Computed values

Calculations on ordered Al$_{0.5}$Ga$_{0.5}$Sb$_{0.75}$As$_{0.25}$ [P3m1] with SCAN+rVV10 (remark: doubtful: the cell isn't fully relaxed) yield a mean atomic volume of 27.1 Å^3/atom.
With PBEsol+D3(BJ), we obtain for RbSrCaO$_6$I [R3] (P = 5 GPa) a mean atomic volume of 14.6 Å^3/atom.